Simulation summary

Zr2TlN (P63/mmc), (0001) surface; r²SCAN; surface energy γ 1.7 J m⁻²
(103) LiGeBO4 surface (I-4); r²SCAN (remark: may be polar); surface energy γ 1.7 J m⁻²
(100) BiRhTe surface (P2_13); r2SCAN+rVV10; surface energy γ 1.0 J m⁻²
Ba8In8O19 (Cm), (13-1) surface; r²SCAN (remark: may be polar); surface energy γ 1.0 J m⁻²